Calculated properties

Compound  Space group  Theory  Result
VW2Cr  No. 225  DFT-r2SCAN  mean Bader basin volume (V) 9.9 Å³; mean Bader basin volume (W) 17.6 Å³; mean Bader basin volume (Cr) 11.0 Å³
Ca4PtBiO  No. 107  r2SCAN+rVV10  electrons per atom (filled shells, Pt 5d) 9.6; band centre from the Fermi level (filled shells, Pt 5d) -2.81 eV; electrons per atom (filled shells, Bi 6s) 1.8; band centre from the Fermi level (filled shells, Bi 6s) -10.87 eV; electrons per atom (filled shells, Bi 6p) 4.9; band centre from the Fermi level (filled shells, Bi 6p) -2.23 eV
ordered Zr0.5Ti0.5Cu2  No. 123  DFT-r2SCAN  resistivity times mean free path along worst axis 57.6 ×10⁻¹⁶ Ω m²; spin polarisation of current -28 %
ScCuGa2  No. 62  DFT-r2SCAN  field gradient Vzz (Sc) 0.42 ×10²¹ V/m²; field gradient's asymmetry (Sc) 0.25; quadrupole coupling size (Sc) 2.24 MHz; highest NQR line (Sc) 0.476 MHz; field gradient Vzz (Cu) 0.73 ×10²¹ V/m²; field gradient's asymmetry (Cu) 0.95